Computed values

When C14H23NOSi [P-1, no. 2] is calculated with r²SCAN+rVV10, the effective hole mass along a direction 19° from the a axis is 1.6 m₀ and the m_h* at 11° from [110] is 2.4 m₀.